With r²SCAN+SOC, we obtain for the In$_2$PBi(110) surface (space group #122) (thickness t = 4.5 Å) an electron affinity (EA) of 3.60 eV.
Calculations on the HgC$_4$N$_2$H$_4$Br$_2$(100) surface (space group #12) (thickness t = 11.9 Å) with HSE06 (remark: doubtful: this method may have relaxed the cell to another structure than the given one) yield an electron affinity (EA) of 2.81 eV.